- CuAg$_{9}$ (P4/m, No. 83), -3% biaxial strain in the (100) plane: EAM (force field) ΔE vs. the undeformed cell 11.58 meV atom⁻¹, average in-plane stress (tensile positive) -3.910 GPa